CaY₂O₄ (No. 227)
functional: r2SCAN
formation energy per atom: -3.6 eV atom⁻¹

TiWNi₆ (No. 187)
functional: r2SCAN
formation energy per atom: -0.2 eV atom⁻¹

CsGe2I5 (C2/m)
functional: r²SCAN+rVV10
formation energy per atom: -0.7 eV atom⁻¹

K₂Ge₂O₃ (No. 199)
functional: r2SCAN
formation energy per atom: -1.6 eV atom⁻¹